DFT results

At the r2SCAN-D4//ωB97X-D3(BJ) level, gaseous Ni(C2H5)Cp shows a ΔE_ST (triplet minus singlet) of 31.5 kJ/mol.